Calculated properties

Within rev-vdW-DF2, atomic Cl adsorbed on Sc/Si-terminated ScSi(010) (axes c < a < b) (remark: the program warned about an electronic state) is found to have an adsorption zero-point energy difference, adsorbed minus free state of 0.02 eV, a net atoms-in-molecules (AIM) charge of the adsorbate of -0.77 e, a Δφ on adsorption at 1.16 nm² per adsorbate of 0.47 eV and a highest-frequency harmonic mode of the adsorbate of 205 cm^-1.

Rh(EtCp)(chd) adsorbed on Rh(111) (chd: 1,3-cyclohexadiene) was studied in rev-vdW-DF2, where its adsorption zero-point energy difference, adsorbed minus free state equals -0.09 eV, its net atoms-in-molecules (AIM) charge of the adsorbate equals 0.18 e, its Δφ on adsorption at 1.57 nm² per adsorbate equals -1.57 eV and its highest-frequency harmonic mode of the adsorbate equals 3113 cm^-1.

NH3(ads) on IrAl(110) with Al/Ir termination was studied in rev-vdW-DF2, where its adsorption zero-point energy difference, adsorbed minus free state equals 0.12 eV, its net atoms-in-molecules (AIM) charge of the adsorbate equals 0.17 e, its Δφ on adsorption at 1.02 nm² per adsorbate equals -0.93 eV and its highest-frequency harmonic mode of the adsorbate equals 3442 cm^-1.

Within rev-vdW-DF2, CH3Cl on the Si-terminated (10-12) surface of TaSi2 is found to have an adsorption zero-point energy difference, adsorbed minus free state of 0.03 eV, a net atoms-in-molecules (AIM) charge of the adsorbate of -0.03 e, a Δφ on adsorption at 1.53 nm² per adsorbate of -0.51 eV and a highest-frequency harmonic mode of the adsorbate of 3086 cm^-1.

Ru(dmbd)(CO)3 adsorbed on Ru(0001) (dmbd: 2,3-dimethylbutadiene) was studied in rev-vdW-DF2 (remark: a ligand is bound by another atom than usual; some starts fell apart, so it may be short-lived), where its adsorption zero-point energy difference, adsorbed minus free state equals -0.09 eV, its net atoms-in-molecules (AIM) charge of the adsorbate equals -1.08 e, its Δφ on adsorption at 1.59 nm² per adsorbate equals -0.38 eV and its highest-frequency harmonic mode of the adsorbate equals 3132 cm^-1.

Within rev-vdW-DF2, CH2CCHCCH adsorbed on Al-terminated θ-CuAl2(001) is found to have an adsorption zero-point energy difference, adsorbed minus free state of 0.06 eV, a net atoms-in-molecules (AIM) charge of the adsorbate of -2.98 e, a Δφ on adsorption at 1.46 nm² per adsorbate of 0.07 eV and a highest-frequency harmonic mode of the adsorbate of 3031 cm^-1.

Within rev-vdW-DF2, Si(CH3)3(N(C(CH3)(NCH(CH3)2))(CH(CH3)2)) adsorbed on Co(0001) is found to have an adsorption zero-point energy difference, adsorbed minus free state of -0.05 eV, a net atoms-in-molecules (AIM) charge of the adsorbate of -0.03 e, a Δφ on adsorption at 1.33 nm² per adsorbate of -0.75 eV and a highest-frequency harmonic mode of the adsorbate of 3044 cm^-1.

NHNH(ads) on HfN(100) with Hf/N termination was studied in rev-vdW-DF2 (remark: the program warned about an electronic state), where its adsorption zero-point energy difference, adsorbed minus free state equals 0.04 eV, its net atoms-in-molecules (AIM) charge of the adsorbate equals -0.97 e, its Δφ on adsorption at 1.03 nm² per adsorbate equals -0.14 eV and its highest-frequency harmonic mode of the adsorbate equals 3387 cm^-1.